Simulation summary

* gaseous POI2, name: diiodooxophosphorus: binary-encounter-Bethe (BEB) theory on G0W0 levels//ωB97X-D3(BJ) (remark: not checked against measurements) incident electron energy at maximum ionization cross section 62 eV
* gaseous Ga(OH), name: hydroxogallium: binary-encounter-Bethe (BEB) theory on G0W0 levels//ωB97X-D3(BJ) (remark: not checked against measurements) incident electron energy at maximum ionization cross section 82 eV
* gaseous PMe2(SMe), name: (methanethiolato)dimethylphosphine: binary-encounter-Bethe (BEB) theory on G0W0 levels//ωB97X-D3(BJ) (remark: not checked against measurements) incident electron energy at maximum ionization cross section 64 eV
* gaseous SbO2Br, name: bromodioxoantimony: binary-encounter-Bethe (BEB) theory on G0W0 levels//ωB97X-D3(BJ) (remark: not checked against measurements) incident electron energy at maximum ionization cross section 76 eV
* gaseous Ga(OEt)2, name: diethoxogallium: binary-encounter-Bethe (BEB) theory on G0W0 levels//ωB97X-D3(BJ) (remark: not checked against measurements) incident electron energy at maximum ionization cross section 80 eV
* gaseous SiMe3(hfac), name: (hexafluoroacetylacetonato)trimethylsilane: binary-encounter-Bethe (BEB) theory on G0W0 levels//ωB97X-D3(BJ) (remark: not checked against measurements) incident electron energy at maximum ionization cross section 92 eV
* gaseous Si(SiCl3), name: (trichlorosilyl)silicon: binary-encounter-Bethe (BEB) theory on G0W0 levels//ωB97X-D3(BJ) (remark: not checked against measurements) incident electron energy at maximum ionization cross section 62 eV
* gaseous SiOI, name: iodooxosilicon: binary-encounter-Bethe (BEB) theory on G0W0 levels//ωB97X-D3(BJ) (remark: not checked against measurements) incident electron energy at maximum ionization cross section 65 eV
* gaseous SiCl2(CO), name: carbonyldichlorosilicon: binary-encounter-Bethe (BEB) theory on G0W0 levels//ωB97X-D3(BJ) (remark: not checked against measurements) incident electron energy at maximum ionization cross section 69 eV
* gaseous AsMe2, name: dimethylarsenic: binary-encounter-Bethe (BEB) theory on G0W0 levels//ωB97X-D3(BJ) (remark: not checked against measurements) incident electron energy at maximum ionization cross section 63 eV
* gaseous ZnH(hmds), name: (bis(trimethylsilyl)amido)hydridozinc: binary-encounter-Bethe (BEB) theory on G0W0 levels//ωB97X-D3(BJ) (remark: not checked against measurements) incident electron energy at maximum ionization cross section 72 eV
* gaseous PMe2(OtBu), name: (tert-butoxy)dimethylphosphine: binary-encounter-Bethe (BEB) theory on G0W0 levels//ωB97X-D3(BJ) (remark: not checked against measurements) incident electron energy at maximum ionization cross section 72 eV
* gaseous SnMe3(GeH3), name: (germyl)trimethyltin: binary-encounter-Bethe (BEB) theory on G0W0 levels//ωB97X-D3(BJ) (remark: not checked against measurements) incident electron energy at maximum ionization cross section 62 eV
* gaseous InF3(C2H4), name: (ethylene)trifluoroindium: binary-encounter-Bethe (BEB) theory on G0W0 levels//ωB97X-D3(BJ) (remark: not checked against measurements) incident electron energy at maximum ionization cross section 101 eV
* gaseous SiH3(OPh), name: (phenoxy)silane: binary-encounter-Bethe (BEB) theory on G0W0 levels//ωB97X-D3(BJ) (remark: not checked against measurements) incident electron energy at maximum ionization cross section 73 eV
* gaseous GaMe2(AsH3), name: (arsine)dimethylgallium: binary-encounter-Bethe (BEB) theory on G0W0 levels//ωB97X-D3(BJ) (remark: not checked against measurements) incident electron energy at maximum ionization cross section 64 eV